First-principles data

* Cu5Na2Ge4O14 (P-1): r2SCAN+U phonon mean free path at 50% cumulative lattice thermal conductivity at 300 K (BTE, r2SCAN+U) 30.2 nm, 4-phonon to total scattering rate ratio τ_4ph⁻¹/τ_tot⁻¹ for heat-carrying modes (phonon BTE, r2SCAN+U, 300 K) 20.7 %
* PbSbO2Cl (Cmcm): strained cells' levels (r2SCAN, without spin-orbit coupling) DP constant for holes 2.0 eV
* Sc2Zr3C4 (scandium zirconium carbide) (C2/m): r2SCAN shear modulus 118 GPa, Young's modulus (Y) 284 GPa
* Sc4Ni7Si6 (scandium nickel silicide) (Im-3m): r2SCAN V/N 13.6 Å³/atom
* CaAcHg2 intermetallic (Fm-3m): the Boltzmann equation for a metal (on r2SCAN's electron-phonon coupling, with PBEsol's spin-orbit correction) electron λ_mfp (300 K, r2SCAN, any SOC correction applied) 4.4 nm, intrinsic (phonon-limited) resistivity ρ at 300 K 37.20 μΩ-cm, ρ(300 K) for 8 nm × 8 nm wire (r2SCAN, SOC-corrected where applicable) 53.3 μΩ-cm, Drude relaxation time at 300 K (r2SCAN, with any spin-orbit correction) 6.1 fs, maximum-to-minimum directional resistivity ratio from r2SCAN with any spin-orbit coupling correction 1.00, minimum over directions of the phonon-limited resistivity ρ at 300 K (r2SCAN, with SOC correction if any) 37.20 μΩ-cm
* Pd3Cu13 intermetallic (P4/mmm), (113) surface: r2SCAN specific surface energy 1.64 J m-2
* dipotassium dimolybdate (P-1): r2SCAN calculated band-gap energy 3.81 eV
* silicon ditelluride (C2/c): r2SCAN+rVV10 E_form -0.02 eV/atom
* skutterudite Ir2Sn3S3 (R-3): phonons at Γ and the response to a field (r2SCAN) relative permittivity ε_r (static, AMSET input) 18.1, effective polar optical phonon energy 23 meV
* Li2Ti3NbN6 (lithium titanium niobium nitride) (C2/m): r2SCAN V/N 9.5 Å³/atom
* WCoB (Pnma), (210) surface, no spin: r2SCAN vacuum work function 5.01 eV
* B33 AlZr: r2SCAN+rVV10 bulk modulus K 116 GPa
* Ti2Nb2C3 (titanium niobium carbide) (C2/m): r2SCAN median-to-maximum ratio of the plasma frequencies along the three principal axes 0.79, solar-weighted absorptance of a planar surface 46 %, light transmittance τ_v of a layer of thickness 10 nm under daylight illumination 26 %, −Re(ε)/Im(ε) at a wavelength of 633 nm 0.00, reflectance (633 nm) 51 %, reflectance contrast between polarisations at 633 nm 8 points
* Sr2Pd3Bi5 intermetallic (Cmc2_1): r2SCAN+rVV10 bulk modulus K 68 GPa
* Ca2HfO4 (calcium hafnium oxide) (Pbam): r2SCAN0, of the electrons alone, at long wavelengths birefringence Δn 0.070, n 1.842
* YSc3S6 (P21/m), (10-2) surface: r2SCAN+rVV10 specific surface energy 0.89 J m-2